First-principles data

1. (11-20)-oriented Li2 N2 Ti1 surface (#164), slab thickness = 7.6 Å: HSE06 ionization potential 4.2 eV
2. Cs3 Hg4 Rb1 (#1): HSE12s+SOC density of states within about 0.4 eV of the Fermi level 0.619 states/eV per atom
3. TaNiP (Pnma), neutral Ta vacancy, 24-atom cell: PBEsol density of states within about 0.4 eV of the Fermi level 0.487 states/eV per atom
4. Ca1 Co2 N1 Si2 (#139): r2SCAN lattice constant a 3.712 Å, lattice constant c 11.75 Å